First-principles data

Formula & Symmetry & System & Functional & Remark & Result \\
\hline
PtPdSn4 & P4/mmm & neutral Sn-on-Pt antisite, 24-atom cell, from the pure elements & HSE06 hybrid DFT & doubtful: it includes the strain energy of another functional's geometry & E$_f$ 3.00 eV \\
La2NiCuGe2 & P-6m2 & - & r2SCAN+rVV10 & - & heat of formation -0.75 eV/atom \\
Li$_6$S$_2$Se & C2/m & O$_\text{S}$ defect, 1 of 8 replaced & HSE06 hybrid DFT & - & calculated largest gap near E$_F$ 3.995 eV; calculated HOMO-LUMO energy gap ΔE$_{HL}$ 3.995 eV \\
lithium arsenide Li$_3$As & P6$_3$/mmc & (0001) face, 7.8 Å thick film & HSE06 hybrid DFT & - & electron affinity χ 1.48 eV \\
TiAl3-type Pd$_3$In & I4/mmm & Li$_\text{In}$ defect, 1 of 8 replaced & r2SCAN meta-GGA & doubtful & substitution energy 1.30 eV \\
nickel selenide NiSe & P6$_3$/m & (0001) face, 3.7 Å thick film & DFT-LDA & - & electron affinity χ 5.00 eV \\
V2TaMoS8 & P-6m2 & I substituting for S (site 4 of 4), 1 in 24 & r2SCAN-L & doubtful: it includes the strain energy of another functional's geometry & substitution energy 0.86 eV \\
(10$\bar{1}$0)-oriented intermetallic ThNiAl surface & P$\bar{6}$2m & 6.0 Å thick film & rVV10 & - & workfunction 3.24 eV \\
(010)-oriented intermetallic YPt$_2$In surface & P2$_1$/m & 6.5 Å thick film & r2SCAN meta-GGA & - & workfunction 3.96 eV \\
(100)-oriented ThRh$_2$B$_2$C surface & I4/mmm & 5.8 Å thick film & GGA-PBEsol & - & workfunction 4.24 eV \\
ZrBr$_2$I$_2$ & P$\bar{1}$ & - & HSE06+D3(BJ) & - & calculated largest gap near E$_F$ 3.034 eV; calculated HOMO-LUMO energy gap ΔE$_{HL}$ 3.034 eV \\
intermetallic Ti$_4$Pd & I4/mmm & - & GGA-PBEsol & - & calculated energy band gap 0.00 eV \\
intermetallic Fe$_3$Al & I4/mmm & Ge$_\text{Al}$ defect, 1 of 8 replaced & HSE06 hybrid DFT & doubtful: the cells may be in different spin or electronic states, so their differences needn't come from the stated change & DOS within ~0.4 eV of E$_F$ 0.397 states/eV per atom; spin polarization near the Fermi level -40.47 %; total spin moment per cell 64.37 μB; largest local magnetic moment (spin contribution) 2.918 μB \\
intermetallic TiAl$_3$ & R$\bar{3}$m & - & HSE06 hybrid DFT & - & DOS within ~0.4 eV of E$_F$ 0.368 states/eV per atom \\
zirconium copper germanide ZrCuGe & Pnma & Ti$_\text{Zr}$ defect, 1 of 8 replaced & DFT-LDA & doubtful: it includes the strain energy of another functional's geometry & substitution energy 0.64 eV \\
Rb2AgBr3 & Pnma & Pt substituting for Ag, 1 in 8 & PET-OMat-S (machine-learned potential) & - & substitution energy 2.54 eV \\
(101)-oriented intermetallic BaMg$_3$La$_2$ surface & P4/mmm & 11.4 Å thick film & r2SCAN meta-GGA & - & DOS within ~0.2 eV of E$_F$ 1.155 states/eV per atom \\
(010)-oriented NiSiSe surface & Pca2$_1$ & 11.4 Å thick film & BEEF-vdW & - & ionization potential (IP) 5.47 eV \\
VRh3 & Pm-3m & Sn substituting for V, 1 in 8 & HSE06 hybrid DFT & - & DOS within ~0.4 eV of E$_F$ 0.422 states/eV per atom \\
tin niobium vanadium sulfide SnNbVS$_6$ & P3m1 & P$_\text{S}$ defect (site 5 of 6), 16.7% P substitution & r2SCAN+D3(BJ) & - & lattice parameter along the a axis 3.466 Å; c 17.12 Å; doped-site bond distance d$_{avg}$, averaged over the 3 nearest neighbours 2.474 Å; atomic volume change ΔΩ/Ω$_0$ -0.828 % \\
intermetallic ZrNiCu$_4$ & F$\bar{4}$3m & - & r2SCAN+rVV10 & - & heat of formation -0.16 eV/atom \\
manganese iron germanide MnFeGe & Pmmn & (010) face, 5.7 Å thick film & mBEEF & - & workfunction 4.51 eV \\
intermetallic HfNbMn$_2$ & Fm$\bar{3}$m & - & SevenNet-0 (machine-learned potential) & - & shear modulus (VRH average) 17.19 GPa; VRH Young's modulus 50.05 GPa; elastic stiffness constant C$_{11}$ 289.3 GPa; elastic stiffness constant C$_{12}$ 140.3 GPa; elastic stiffness constant C$_{44}$ 2.05 GPa; polycrystalline Poisson's ratio ν (Hill average) 0.456 \\
monoclinic InVO$_4$ & C2/m & Hf$_\text{V}$ defect (site 1 of 2), 1 of 4 replaced & MS1 & doubtful: it includes the strain energy of another functional's geometry & substitution energy -0.54 eV \\
Ag2Al3 & R-3m & (10-11) surface, 5.1 Å film & GGA-PBEsol & - & specific surface energy 1.04 J m⁻² \\
palladium gold tin antimonide Pd$_3$AuSn$_2$Sb$_6$ & R$\bar{3}$ & (0001) face, 7.5 Å thick film & PET-OMAD-S (machine-learned potential) & - & specific surface energy 0.98 J m⁻² \\
intermetallic Pd$_2$Au$_3$In$_3$ & P31m & neutral Au$_\text{Pd}$ defect, cell size N$_{atoms}$ = 24 & optB88-vdW & - & DOS within ~0.4 eV of E$_F$ 0.264 states/eV per atom \\
GeSiN2O & Pc & Cl substituting for O (next to 1 Ge and 1 Si), 1 in 8 & r2SCAN meta-GGA & doubtful: two programs disagree under PBEsol & substitution energy 4.98 eV \\
intermetallic CaMg$_5$La$_2$ & C2/m & neutral V$_\text{La}$ defect, 32-atom host supercell, chemical potentials taken from the elemental phases & rMS-RPBEl & doubtful: it includes the strain energy of another functional's geometry & E$_f$ 1.75 eV \\
(110)-oriented intermetallic PdNi$_4$ surface & I4/m & 8.0 Å thick film & r2SCAN meta-GGA & - & workfunction 4.37 eV \\
(101)-oriented intermetallic Pt$_4$NiAg surface & P4/mmm & 8.0 Å thick film & HSE06 hybrid DFT & - & calculated energy band gap 0.00 eV \\
(110)-oriented intermetallic Pd$_2$AuBi surface & Fm$\bar{3}$m & 9.3 Å thick film & HSE06 hybrid DFT & - & calculated energy band gap 0.00 eV \\